Calculated properties

With PET-OMat-S (machine-learned potential), we obtain for Co2CuSn (Amm2) a θD^el of 331.6 K.